{"compound": "wurtzite InSb", "space_group": "P63mc", "system": "+5.4% shear strain between [1-100] and [0001]", "method": "r²SCAN+SOC", "elastic strain energy [meV per atom]": 5.627, "shear stress σ_s [GPa]": 0.952}